First-principles data

Sc6As2TeSe3 [C2/m] by DFT-r2SCAN => electrons per atom (filled shells, Te 5s) 1.7, band centre from the Fermi level (filled shells, Te 5s) -12.84 eV, electrons per atom (filled shells, Te 5p) 4.7, band centre from the Fermi level (filled shells, Te 5p) -4.39 eV, electrons per atom (filled shells, Se 4p) 4.8, band centre from the Fermi level (filled shells, Se 4p) -5.00 eV
NpYNa2O6 [P21/c] by DFT-r2SCAN => electrons per atom (filled shells, O 2p) 4.7, band centre from the valence band top (filled shells, O 2p) -1.76 eV
IrFe2B [Cmcm] by DFT-r2SCAN => electrons per atom (filled shells, Fe 3d) 6.7, band centre from the Fermi level (filled shells, Fe 3d) -3.08 eV, electrons per atom (filled shells, Ir 5d) 7.9, band centre from the Fermi level (filled shells, Ir 5d) -3.85 eV, electrons per atom (filled shells, B 2p) 2.8, band centre from the Fermi level (filled shells, B 2p) -5.18 eV
YPd2Sb2 [P4/nmm] by DFT-r2SCAN => electrons per atom (filled shells, Y 4d) 2.0, band centre from the Fermi level (filled shells, Y 4d) -2.38 eV, electrons per atom (filled shells, Pd 4d) 9.4, band centre from the Fermi level (filled shells, Pd 4d) -3.53 eV, electrons per atom (filled shells, Sb 5s) 1.6, band centre from the Fermi level (filled shells, Sb 5s) -9.96 eV
technetium tetrachloride (TcCl4) [Pbca] by r2SCAN+rVV10 => electrons per atom (filled shells, Tc 4d) 5.2, band centre from the valence band top (filled shells, Tc 4d) -3.03 eV, electrons per atom (filled shells, Cl 3p) 5.3, band centre from the valence band top (filled shells, Cl 3p) -2.69 eV
Ga2Pd2CaBa [P-3m1] by DFT-r2SCAN => electrons per atom (filled shells, Ba 5p) 6.0, band centre from the Fermi level (filled shells, Ba 5p) -13.83 eV, electrons per atom (filled shells, Pd 4d) 9.4, band centre from the Fermi level (filled shells, Pd 4d) -3.11 eV, electrons per atom (filled shells, Ga 4s) 1.5, band centre from the Fermi level (filled shells, Ga 4s) -6.21 eV
SnInYCl6 [P312] by r2SCAN+rVV10 => electrons per atom (filled shells, Y 4d) 1.6, electrons per atom (filled shells, In 5s) 2.0, band centre from the valence band top (filled shells, In 5s) -1.97 eV, electrons per atom (filled shells, In 5p) 0.7, electrons per atom (filled shells, Sn 5s) 2.0, band centre from the valence band top (filled shells, Sn 5s) -4.72 eV
La3NpO4Cl4 [P4mm] by r2SCAN+U => electrons per atom (filled shells, Np 5f) 4.2, band centre from the valence band top (filled shells, Np 5f) -0.38 eV, electrons per atom (filled shells, O 2p) 4.7, band centre from the valence band top (filled shells, O 2p) -3.82 eV, electrons per atom (filled shells, Cl 3p) 5.4, band centre from the valence band top (filled shells, Cl 3p) -4.55 eV
Fr3H2Cl [P-3m1] by r2SCAN+rVV10 => electrons per atom (filled shells, H 1s) 1.6, band centre from the valence band top (filled shells, H 1s) -0.41 eV, electrons per atom (filled shells, Cl 3p) 5.8, band centre from the valence band top (filled shells, Cl 3p) -2.63 eV
ZnK3H5 [I4/mcm] by DFT-r2SCAN => electrons per atom (filled shells, K 3p) 6.0, band centre from the valence band top (filled shells, K 3p) -13.06 eV, electrons per atom (filled shells, Zn 3d) 10, band centre from the valence band top (filled shells, Zn 3d) -5.47 eV, electrons per atom (filled shells, H 1s) 1.6, band centre from the valence band top (filled shells, H 1s) -1.48 eV
AgTl2LiF8 [P-1] by DFT-r2SCAN => electrons per atom (filled shells, F 2p) 5.6, band centre from the valence band top (filled shells, F 2p) -4.18 eV
Ga2La8Ge [C2/m] by DFT-r2SCAN => electrons per atom (filled shells, Ga 4p) 2.1, band centre from the Fermi level (filled shells, Ga 4p) -1.34 eV, electrons per atom (filled shells, Ge 4s) 1.3, band centre from the Fermi level (filled shells, Ge 4s) -8.14 eV, electrons per atom (filled shells, Ge 4p) 2.8, band centre from the Fermi level (filled shells, Ge 4p) -2.09 eV
Sc6AsP2Te3 [C2/m] by DFT-r2SCAN => electrons per atom (filled shells, Sc 3d) 1.9, band centre from the Fermi level (filled shells, Sc 3d) -2.93 eV, electrons per atom (filled shells, As 4s) 1.6, band centre from the Fermi level (filled shells, As 4s) -11.50 eV, electrons per atom (filled shells, As 4p) 4.1, band centre from the Fermi level (filled shells, As 4p) -3.37 eV
MnNbP [P-62m] by DFT-r2SCAN => electrons per atom (filled shells, Nb 4d) 4.5, band centre from the Fermi level (filled shells, Nb 4d) -3.26 eV, electrons per atom (filled shells, Mn 3d) 5.8, band centre from the Fermi level (filled shells, Mn 3d) -2.69 eV, electrons per atom (filled shells, P 3p) 3.7, band centre from the Fermi level (filled shells, P 3p) -5.51 eV
Mg8Sn2Si [C2/m] by DFT-r2SCAN => electrons per atom (filled shells, Sn 5s) 1.8, band centre from the Fermi level (filled shells, Sn 5s) -7.84 eV, electrons per atom (filled shells, Sn 5p) 4.4, band centre from the Fermi level (filled shells, Sn 5p) -2.84 eV, electrons per atom (filled shells, Si 3p) 4.3, band centre from the Fermi level (filled shells, Si 3p) -2.89 eV
Ru4FeZr5 [P4/mmm] by DFT-r2SCAN => electrons per atom (filled shells, Zr 4d) 2.9, band centre from the Fermi level (filled shells, Zr 4d) -2.73 eV, electrons per atom (filled shells, Fe 3d) 6.9, band centre from the Fermi level (filled shells, Fe 3d) -1.65 eV, electrons per atom (filled shells, Ru 4d) 7.4, band centre from the Fermi level (filled shells, Ru 4d) -2.72 eV